[DFT (PBEsol)] tetragonal InIr2Sr2Si in P4mm, #99, Hf at the Sr position (HfSr) (9-fold site), 1 in 8: density of states within about 0.4 eV of the Fermi level = 0.526 states/eV per atom
[DFT (PBEsol)] triclinic Al4Ni3Ru3Nb2 in P1, #1, neutral Ru-on-Ni antisite defect (RuNi) (site 2 of 3), 36-atom cell (remark: doubtful: it relaxed to a cell whose proportions differ from the given one's by over 8%): density of states within about 0.4 eV of the Fermi level = 0.543 states/eV per atom
[HISS] monoclinic Nb4Ta4AsP7 in Cm, #8, Zr at the Ta position (ZrTa) (site 2 of 4), 1 in 8: density of states within about 0.4 eV of the Fermi level = 0.163 states/eV per atom
[MVS] hexagonal V2ScB6 in P6/mmm, #191: density of states within about 0.4 eV of the Fermi level = 0.323 states/eV per atom
[DFT (PBEsol)] Ir5Rh2Co7 in P3m1, Pt substituting for Co (site 6 of 7), 14.3% Pt: density of states within about 0.4 eV of the Fermi level = 1.244 states/eV per atom, spin polarisation near the Fermi level = -8.77 %, largest spin moment on one atom = 1.901 μB
[LAK] ZrTe2S in P21/m: density of states within about 0.4 eV of the Fermi level = 0.200 states/eV per atom
[HSE06 hybrid DFT] Ir4Rh4Zn4AlIn3 in P-43m (remark: doubtful): density of states within about 0.4 eV of the Fermi level = 0.249 states/eV per atom
[TM] tetragonal AgPt5Si in P4/mmm, #123, neutral Si monovacancy (VSi), 28-atom cell: density of states within about 0.4 eV of the Fermi level = 0.764 states/eV per atom
[HSE06 hybrid DFT] monoclinic Ca2Sr5 in C2/m, #12, Hf at the Ca position (HfCa), 1 in 8: density of states within about 0.4 eV of the Fermi level = 1.082 states/eV per atom
[rMS-RPBEl] monoclinic InB4Sb5 in Cm, #8, neutral B monovacancy (VB) (site 1 of 2), 30-atom cell: density of states within about 0.4 eV of the Fermi level = 0.163 states/eV per atom
[r²SCAN+rVV10] tetragonal AlCu2LaMg in I-4m2, #119, Ba at the La position (BaLa), 1 in 5: density of states within about 0.4 eV of the Fermi level = 0.691 states/eV per atom
[DFT (PBEsol)] triclinic Ga3In3P4Sb2 in P1, #1, neutral Sb self-interstitial (Sb(i)), 36-atom cell: density of states within about 0.4 eV of the Fermi level = 0.151 states/eV per atom
[MS-PBEl] cubic Pt3NaO4 in Pm-3n, #223, P at the O position (PO), 1 in 16: density of states within about 0.4 eV of the Fermi level = 0.240 states/eV per atom
[PBEsol+SOC] tetragonal GaZn2AuBa in I4mm, #107: density of states within about 0.4 eV of the Fermi level = 0.487 states/eV per atom
[r2SCAN meta-GGA] tetragonal Pd2YMg in P4/mmm, #123: density of states within about 0.4 eV of the Fermi level = 0.390 states/eV per atom
[r²SCAN+SOC] CaPd2PAs in I4mm, Si substituting for As, 1 in 9: density of states within about 0.4 eV of the Fermi level = 0.385 states/eV per atom
[DFT (PBEsol)] rhombohedral Mo3Zr3N4 in R32, #155: density of states within about 0.4 eV of the Fermi level = 0.499 states/eV per atom
[HSE06 hybrid DFT] Lu3TlC in Pm-3m, La substituting for Lu, 1 in 24: density of states within about 0.4 eV of the Fermi level = 0.113 states/eV per atom
[DFT (PBEsol)] Zr2Ti3Al in P-62c: density of states within about 0.4 eV of the Fermi level = 1.238 states/eV per atom
[HSE06 hybrid DFT] CaMg4Rh in Pmma: density of states within about 0.4 eV of the Fermi level = 0.442 states/eV per atom
[AM05] tetragonal AlY2Mg in P4/mmm, #123, neutral Y-on-Al antisite defect (YAl), 32-atom cell: density of states within about 0.4 eV of the Fermi level = 0.913 states/eV per atom
[OFR2] tetragonal Ga3AuSc4 in P4/mmm, #123, neutral Sc-on-Ga antisite defect (ScGa) (site 1 of 2), 32-atom cell: density of states within about 0.4 eV of the Fermi level = 0.767 states/eV per atom
[DFT (PBEsol)] rhombohedral BiSr3O6 in R-3, #148: density of states within about 0.4 eV of the Fermi level = 1.068 states/eV per atom, shear modulus (Hill average) = 34.86 GPa, Young's modulus (Hill average) = 91.26 GPa, elastic constant C11 = 151.5 GPa, elastic constant C12 = 74.80 GPa, elastic constant C13 = 44.66 GPa
[r2SCAN meta-GGA] tetragonal AlGa4Mn in I4/mcm, #140, neutral O interstitial (O(i)), 24-atom cell: density of states within about 0.4 eV of the Fermi level = 0.452 states/eV per atom, spin polarisation near the Fermi level = -27.81 %, largest spin moment on one atom = 2.185 μB
[r²SCAN+SOC] ScAg8 in I4/mmm, neutral Ag vacancy (next to 11 Ag and 1 Sc), 27-atom cell: density of states within about 0.4 eV of the Fermi level = 0.462 states/eV per atom
[HISS] orthorhombic Ni2YbP2 in Fmmm, #69: density of states within about 0.4 eV of the Fermi level = 0.295 states/eV per atom
[DFT-LDA] Au2Si in Fm-3m, As substituting for Si, 1 in 16: density of states within about 0.4 eV of the Fermi level = 0.366 states/eV per atom
[r²SCAN+SOC] orthorhombic Al3Pd in Pnma, #62, Ga at the Al position (GaAl) (9-fold site), 1 in 24: density of states within about 0.4 eV of the Fermi level = 0.246 states/eV per atom
[r2SCAN meta-GGA] tetragonal CuPt3Ba2Ge4 in P-4m2, #115: density of states within about 0.4 eV of the Fermi level = 0.482 states/eV per atom
[DFT (PBEsol)] Mg2Pt4AlSi3 in P-4m2, neutral Pt vacancy (site 1 of 3), 40-atom cell: density of states within about 0.4 eV of the Fermi level = 0.418 states/eV per atom
[DFT (PBEsol)] V2Si2O7 in C2/m, In substituting for Si, 1 in 6: density of states within about 0.4 eV of the Fermi level = 0.313 states/eV per atom, spin polarisation near the Fermi level = 99.12 %, net spin moment of the cell = 11 μB, largest spin moment on one atom = 1.561 μB
[optB88-vdW] Sc5TeSe5 in P-1, Br substituting for Se (site 3 of 3), 1 in 15: density of states within about 0.4 eV of the Fermi level = 0.535 states/eV per atom